First-principles data

formula & symmetry & method & result \\
\hline
Cs2HgAlBr5 & I4mm & r2SCAN+rVV10 & hole mass (in the ab plane) 1.2 m_e; hole mass (along c) 6.4 m_e \\
C12H7CuN6O2 & P21 & r2SCAN+rVV10 & hole mass (along a) 6.8 m_e \\
FeCrO2F2 & Pmm2 & r2SCAN+U+rVV10 & hole mass (along b) 1.3 m_e; hole mass (along a) 11 m_e \\
KZr(HPO4)(PO4) & No. 13 & r²SCAN & hole mass (along b) 4.2 m_e; hole mass (at 16° from [10−1]) 14 m_e; hole mass (at 18° from [101]) 35 m_e \\
TiTaSbO6 & No. 2 & r²SCAN & hole mass (at 15° from [111]) 0.53 m_e; hole mass (at 14° from [1−11]) 3.3 m_e; hole mass (at 10° from a) 7.6 m_e \\
RbCoF3 & Cmcm & r2SCAN+U & hole mass (along c) 40 m_e \\
Cs2PbFeBr6 & No. 71 & r2SCAN+U+rVV10 & hole mass (along c) 1.2 m_e; hole mass (along a) 1.4 m_e; hole mass (along b) 1.6 m_e \\
NaLiZn2Br6 & No. 15 & r2SCAN+rVV10 & hole mass (at 4° from [10−1]) 0.70 m_e; hole mass (at 21° from the normal to the ab plane) 3.5 m_e \\
orthorhombic GeS2 & No. 43 & r2SCAN+rVV10 & hole mass (along a) 6.7 m_e; hole mass (along c) 7.0 m_e; hole mass (along b) 11 m_e \\
Rb2PbCr2O8 & No. 166 & r²SCAN & hole mass (in the ab plane) 5.0 m_e; hole mass (along c) 13 m_e \\
Tl5PuTe4 & No. 12 & r2SCAN+rVV10 & hole mass (along c) 2.0 m_e; hole mass (along b) 3.4 m_e; hole mass (normal to the bc plane) 3.5 m_e \\
C12H16N6O2 & C2/c & r2SCAN+rVV10 & hole mass (at 18° from a) 2.4 m_e; hole mass (along b) 8.0 m_e; hole mass (at 18° from the normal to the ab plane) 11 m_e \\
RbAl(NH2)4 & No. 85 & r2SCAN+rVV10 & hole mass (in the ab plane) 17 m_e; hole mass (along c) 2.7 m_e \\
Cs2Si(OH)6 & No. 148 & r²SCAN & hole mass (in the ab plane) 15 m_e; hole mass (along c) 17 m_e \\
C6H20CuN4O6 & No. 2 & r2SCAN+rVV10 & hole mass (at 7° from [101]) 33 m_e \\
C12H16N2 & No. 14 & r2SCAN+rVV10 & hole mass (at 2° from the normal to the bc plane) 2.1 m_e; hole mass (along b) 3.1 m_e; hole mass (at 2° from c) 17 m_e \\
PH4Br & No. 129 & r2SCAN+rVV10 & hole mass (in the ab plane) 2.3 m_e; hole mass (along c) 2.5 m_e \\
RbCrI3 & No. 15 & r2SCAN+U+rVV10 & hole mass (at 3° from a) 3.1 m_e; hole mass (along b) 7.4 m_e; hole mass (at 3° from the normal to the ab plane) 14 m_e \\
Sr2WMoO6 & No. 14 & r2SCAN+U & hole mass (along b) 1.4 m_e; hole mass (along a) 1.9 m_e \\
Cs2SnAs2Se9 & P21 & r2SCAN+rVV10 & hole mass (at 6° from the normal to the ab plane) 1.4 m_e; hole mass (at 6° from a) 3.7 m_e; hole mass (along b) 7.1 m_e \\
BaYOsO6 & No. 149 & r²SCAN & hole mass (in the ab plane) 8.6 m_e; hole mass (along c) 4.9 m_e \\
Ba5Co5O14 & No. 5 & r2SCAN+U & hole mass (along b) 1.5 m_e; hole mass (along a) 10 m_e \\
Ti2ON2 & P1 & r²SCAN & hole mass (along [011]) 0.83 m_e; hole mass (at 10° from [101]) 2.7 m_e; hole mass (at 10° from [110]) 5.7 m_e \\
Rb2PbCl4 & Pbam & r2SCAN+rVV10 & hole mass (along b) 1.0 m_e; hole mass (along c) 2.4 m_e; hole mass (along a) 3.0 m_e \\
C10H8N2S & No. 2 & r2SCAN+rVV10 & hole mass (at 19° from b) 2.2 m_e; hole mass (at 28° from a) 4.5 m_e; hole mass (at 6° from the normal to the ab plane) 23 m_e \\
BaCO3 & No. 160 & r²SCAN & hole mass (in the ab plane) 2.0 m_e; hole mass (along c) 9.0 m_e \\
TlPb2AlF8 & P-1 & r²SCAN & hole mass (at 12° from [01−1]) 3.2 m_e; hole mass (at 18° from [111]) 4.5 m_e; hole mass (at 8° from a) 14 m_e \\
AgVF6 & No. 166 & r²SCAN & hole mass (in the ab plane) 4.9 m_e; hole mass (along c) 16 m_e \\
La3B2N5 & No. 14 & r²SCAN & hole mass (at 24° from the normal to the ab plane) 2.7 m_e; hole mass (along b) 2.8 m_e; hole mass (at 15° from [101]) 3.5 m_e \\
KAsSe2 & No. 9 & r2SCAN+rVV10 & hole mass (at 8° from the normal to the bc plane) 1.9 m_e; hole mass (along b) 4.8 m_e; hole mass (at 8° from c) 9.8 m_e \\
K2NaInCl4 & No. 10 & r2SCAN+rVV10 & hole mass (at 3° from c) 1.9 m_e; hole mass (along b) 4.9 m_e; hole mass (at 3° from the normal to the bc plane) 14 m_e \\
monoclinic double perovskite Sr2CoWO6 & - & r2SCAN+U & hole mass (at 4° from c) 5.1 m_e; hole mass (along b) 7.5 m_e; hole mass (at 4° from the normal to the bc plane) 38 m_e \\